Computed values

Crystal	Symmetry	Functional	Formation energy [eV/atom]
Ge5C3	P-43m	PET-OMAD-S (machine-learned potential)	0.56
monoclinic BiSb₃Se₂Te₃S	No. 8	PBE+D3(BJ)	-0.22